{"compound": "monoclinic CsHPtF6", "space_group": "C2", "system": "neutral F interstitial (F_i), 36-atom cell, from the pure elements", "method": "SevenNet-l3i5 (machine-learned potential)", "ΔEf [eV]": -1.3}
{"compound": "trigonal Ti2Mo2SSe7", "space_group": "P3m1", "system": "neutral missing Ti atom (VTi) (site 1 of 2), 36-atom cell, from the pure elements", "method": "MS-PBEl", "remark": "doubtful: it includes the strain energy of another functional's geometry", "ΔEf [eV]": 4.5}
{"compound": "Hf2NbMo3", "space_group": "R-3m", "system": "neutral Nb vacancy, 24-atom cell, from the pure elements", "method": "MS-PBEl", "remark": "doubtful: it includes the strain energy of another functional's geometry", "ΔEf [eV]": 3.5}
{"compound": "La4Sn2O", "space_group": "P21/m", "system": "neutral La vacancy (14-fold site), 28-atom cell, from the pure elements", "method": "SevenNet-0 (machine-learned potential)", "ΔEf [eV]": 2.1}